Y0.6Al0.4O1.5 in contact with SiGe by r2SCAN meta-GGA (remark: a learned potential made the glass; this method failed its lab check) → insulator density 4.285 g/cc, gate dielectric optical permittivity ε_opt 3.353